Formula & Space group & Theory & Remark & ΔE_mix vs. I4̄ HfZrSi₂O₈ and I4̄ TiZrSi₂O₈ [meV per atom] \\
\hline
HfTiZr2Si4O16 & C2 & HSEsol & doubtful: it includes the strain energy of another functional's geometry & 4.304 \\